tetragonal BaOsPF [P4/nmm] was studied in r²SCAN, where its density equals 7.99 g/cm³, its energy above competing phases equals 0 meV/atom, its cohesive energy equals 5.68 eV/atom and its states at Fermi level equals 0.16 per eV per atom.
tetragonal Na2CaRhSi [P4/nmm] was studied in r²SCAN, where its density equals 2.65 g/cm³, its energy above competing phases equals 21 meV/atom, its cohesive energy equals 3.39 eV/atom and its states at Fermi level equals 0.38 per eV per atom.
Within r²SCAN, cubic ordered LiMg0.5Zn0.5 [Fm-3m] is found to have a density of 2.58 g/cm³, an energy above competing phases of 48 meV/atom, a cohesive energy of 1.67 eV/atom and a states at Fermi level of 0.33 per eV per atom.
Within optB86b-vdW, YInTe3 [P-3m1] is found to have a density of 5.42 g/cm³, an energy above competing phases of 47 meV/atom and a states at Fermi level of 0.02 per eV per atom.
Within vdW-DF3-opt2, trigonal Pb2TeI2 [P-3m1] is found to have a density of 6.76 g/cm³ and an energy above competing phases of 6 meV/atom.
tetragonal BaInSn3 [I4mm] was studied in r²SCAN, where its density equals 6.31 g/cm³, its energy above competing phases equals 44 meV/atom, its cohesive energy equals 3.24 eV/atom and its states at Fermi level equals 0.36 per eV per atom.
hexagonal LaTiSn3 [P6_3/mmc] was studied in r²SCAN, where its density equals 7.04 g/cm³, its energy above competing phases equals -9 meV/atom, its cohesive energy equals 4.27 eV/atom and its states at Fermi level equals 0.29 per eV per atom.
rhombohedral Sc2SbTe2 [R-3m] was studied in r2SCAN+rVV10, where its density equals 5.32 g/cm³, its energy above competing phases equals 147 meV/atom, its cohesive energy equals 4.36 eV/atom and its states at Fermi level equals 0.28 per eV per atom.
orthorhombic Ac2GeTe7 [Cmm2] was studied in r2SCAN+D4, where its density equals 7.05 g/cm³, its energy above competing phases equals 56 meV/atom and its states at Fermi level equals 0.28 per eV per atom.
tetragonal Mg4Hg3P2 [I4/mmm] was studied in r²SCAN, where its density equals 6.56 g/cm³, its energy above competing phases equals 263 meV/atom, its cohesive energy equals 1.91 eV/atom and its states at Fermi level equals 0.43 per eV per atom.
Within r2SCAN+rVV10, trigonal LiCaYN2 [P3m1] is found to have a density of 3.77 g/cm³, an energy above competing phases of 82 meV/atom and a cohesive energy of 4.77 eV/atom.
orthorhombic disodium hydrogen phosphate [Pmn2_1] was studied in GGA-PBEsol, where its density equals 2.25 g/cm³. Experimentally, Na2HPO4 (nahpolite, P21/m) has a density of 2.58 g/cm³.